Computed values

We ran DFT (PBEsol) on monoclinic MoRuCoPtSi₈ in P2/m, no. 10 (remark: doubtful: it includes the strain energy of another functional's geometry) and found that its energy of mixing from Ru2CoPtSi8 and Mo2CoPtSi8 in the P2/m structure is 24.65 meV/atom.